Computed values

orthorhombic CuPd2Sr2 [#71]; DFT (r2SCAN) (remark: metallic, and in good metals electrons carry most of the heat); bulk over shear modulus 2.35; longitudinal sound speed 3.81 km/s; transverse sound speed 1.99 km/s; mean sound speed 2.22 km/s; Debye temperature 232 K; minimum lattice thermal conductivity 0.53 W/(m K)